{"formula": "SrCaO2", "sg": "#166", "case": "(0001) plane strained biaxially by -2%", "xc": "HSE06", "out-of-plane strain normal to (0001) [%]": 1.145}
{"formula": "HfTaNb", "sg": "#156", "xc": "r2SCAN", "ΔEf [eV/atom]": 0.06}
{"formula": "CrPt6P", "sg": "P4/mmm", "xc": "MACE-MPA-0 (machine-learned potential)", "compression modulus [GPa]": 215}
{"formula": "Ta2W2Ru", "sg": "#139", "xc": "optB88-vdW", "density of states within about 0.2 eV of the Fermi energy [states/eV per atom]": 0.786}
{"formula": "tantalum", "sg": "#229", "case": "(111) plane strained biaxially by +0.5%", "xc": "GAM", "density of states within about 0.2 eV of the Fermi energy [states/eV per atom]": 1.332, "mean Fermi velocity ⟨vF⟩ [10⁵ m/s]": 5.520, "energy relative to the unstrained structure [meV per atom]": 1.000, "mean in-plane stress σ∥ (positive = tensile) [GPa]": 2.042}
{"formula": "Cs3In3As2", "sg": "#166", "case": "lattice fixed to that of Cs3Li3As2", "xc": "PBEsol", "density of states within about 0.2 eV of the Fermi energy [states/eV per atom]": 0.947}
{"formula": "CuAl2PSe2", "sg": "#119", "xc": "WC", "remark": "doubtful: it includes the strain energy of another functional's geometry", "ΔEf [eV/atom]": -0.59}
{"formula": "VMoB2", "sg": "#8", "xc": "GAM", "remark": "doubtful: it includes the strain energy of another functional's geometry", "relative energy E_rel (reference: Amm2 ordering) [meV per atom]": 16.50}
{"formula": "Sr2FeIr4Ge3", "sg": "#115", "case": "uniaxial strain ε = +0.75% along [110]", "xc": "PBEsol", "density of states within about 0.2 eV of the Fermi energy [states/eV per atom]": 0.575, "spin polarization ratio near the Fermi energy [%]": -33.53, "largest on-site spin moment [Bohr magnetons]": 2.728, "energy relative to the unstrained structure [meV per atom]": 0.443, "σ_uniaxial (tensile > 0) [GPa]": 1.113}
{"formula": "AgCuBi2O2S2", "sg": "#115", "xc": "PBEsol+D3(BJ)", "electron effective mass [mₑ]": 0.22}
{"formula": "HfMnO4", "sg": "#14", "xc": "r2SCAN", "D_calc [g/cm^3]": 7.646, "⟨dNN⟩ [Å]": 1.921, "unit-cell parameter a [Å]": 5.483, "lattice parameter b [Å]": 4.642, "lattice constant c [Å]": 5.488, "interaxial angle β in the conventional cell [deg]": 112.4}
{"formula": "MgMnSn2O6", "sg": "R3", "xc": "r2SCAN", "largest on-site spin moment [Bohr magnetons]": 4.339}
{"formula": "BaPdO3", "sg": "#194", "xc": "PBEsol", "electron effective mass [mₑ]": 0.96}
{"formula": "iron antimonate", "sg": "#109", "xc": "r2SCAN", "V/N [Å3/atom]": 11.0}
{"formula": "NiAs-type IrSn", "sg": "P63/mmc", "xc": "PET-OMAD-S (machine-learned potential)", "ΔEf [eV/atom]": -0.22}
{"formula": "Ag2SnSSe2", "sg": "#36", "xc": "r2SCAN", "unit-cell parameter a [Å]": 12.66, "lattice parameter b [Å]": 7.346, "lattice constant c [Å]": 6.856, "D_calc [g/cm^3]": 5.465, "⟨dNN⟩ [Å]": 2.519}